Calculated properties

crystal & space group & theory & reflectance (450 nm) [%] & reflectance (550 nm) [%] & reflectance (633 nm) [%] & reflectance (650 nm) [%] \\
\hline
Ti$_{2}$IrSe$_{6}$ & C2/m, no. 12 & r2SCAN+rVV10 & 36 & 39 & 35 & 34 \\
Nb$_{4}$InSnC$_{2}$ & P$\bar{6}$m2, no. 187 & r²SCAN & 49 & 46 & 46 & 46 \\
Ir$_{5}$Ga$_{4}$Al & P4/mmm, no. 123 & r²SCAN & 43 & 47 & 49 & 50 \\
Y$_{2}$FeCoSi$_{2}$ & P$\bar{4}$m2, no. 115 & r²SCAN & 34 & 40 & 47 & 49 \\
CaNi$_{2}$P$_{4}$ & Fddd, no. 70 & r²SCAN & 42 & 39 & 41 & 41 \\
NdHg & Pm$\bar{3}$m, no. 221 & r²SCAN & 52 & 53 & 55 & 55 \\
InSn & P4/mmm, no. 123 & r²SCAN & 88 & 88 & 87 & 86 \\
Ca$_{2}$Pd$_{2}$Pt$_{6}$P & Amm2, no. 38 & r²SCAN & 55 & 61 & 63 & 63 \\
V$_{2}$Ru & I4/mmm, no. 139 & r²SCAN & 62 & 61 & 59 & 59 \\
V$_{2}$RuIr$_{5}$ & Pbam, no. 55 & r²SCAN & 72 & 67 & 65 & 66 \\
La4AgSe2S & P2/m & r2SCAN+rVV10 & 24 & 18 & 52 & 56 \\
ZrCoRu$_{2}$B & P4/mmm, no. 123 & r²SCAN & 55 & 50 & 49 & 49 \\